crystal; space group; method; remark; energy relative to the P2/m order with 46% unlike pairs [meV/atom]
K2SnHfSe4; Imma; WC; doubtful: it includes the strain energy of another functional's geometry; 16.60